Within GGA-PBEsol, SnZnSeTe in P3m1 (remark: without LO-TO splitting) is found to have an ω_max(Γ) of 225 1/cm.
lutetium niobate in Cmmm was studied in SevenNet-0 (machine-learned potential) (remark: without LO-TO splitting), where its ω_max(Γ) equals 744 1/cm.
Within GGA-PBEsol, NaSn2 intermetallic in I4/mmm (lattice fixed to that of NaIn2) (remark: without LO-TO splitting) is found to have an ω_max(Γ) of 156 1/cm.
ordered In0.5Ga0.5N in P3m1 was studied in PET-OMAD-S+D3(BJ) (machine-learned potential) (remark: without LO-TO splitting), where its ω_max(Γ) equals 658 1/cm.
TaVCSi in R3m was studied in GGA-PBE (remark: without LO-TO splitting), where its ω_max(Γ) equals 685 1/cm.
the barium lead zirconium oxide BaPbZr2O6 in P4/mmm was studied in MACE-MPA-0 (machine-learned potential) (remark: without LO-TO splitting), where its ω_max(Γ) equals 725 1/cm.
Mg2CdZnTe4 in P3m1 was studied in GGA-PBEsol (remark: without LO-TO splitting), where its ω_max(Γ) equals 275 1/cm.
Within MACE-MPA-0 (machine-learned potential), CCr2 in P-3m1 (remark: without LO-TO splitting) is found to have an ω_max(Γ) of 645 1/cm.